We ran PBEsol on a (101)-oriented Y5Ru4Ni surface in P4/mmm, No. 123 (13.2 Å thick film) and found that its DOS within ~0.2 eV of EF is 0.710 states/eV per atom.